First-principles data

| Crystal | Functional | Remark | Result |
|---|---|---|---|
| the reaction Al(CH3O)(CH3)* → Al(CH3O)* + CH3* on Al-terminated Al3Ta(110) | optB88-vdW//rev-vdW-DF2 | the same calculation in rev-vdW-DF2 missed its lab check | barrier height from the adsorbed reactant to the transition state 1.03 eV |
| CH<sub>2</sub>CH* fragmentation step giving CH<sub>2</sub>* + CH* on an Ir(111) slab | rev-vdW-DF2 | this method missed its lab check | barrier height from the adsorbed reactant to the transition state 1.17 eV |
| reaction C2H6* → 2 CH3* on N-terminated ε-TaN(10-11) | optB88-vdW//rev-vdW-DF2 | the same calculation in rev-vdW-DF2 missed its lab check | barrier height from the adsorbed reactant to the transition state 1.80 eV; apparent activation energy relative to the gas-phase reactant 1.18 eV |
| the reaction CH3CH2CH* → CH3CH2C* + H* on Si-terminated Mo3Si(110) | r²SCAN+rVV10//rev-vdW-DF2 | the same calculation in rev-vdW-DF2 missed its lab check | barrier height from the adsorbed reactant to the transition state 0.48 eV |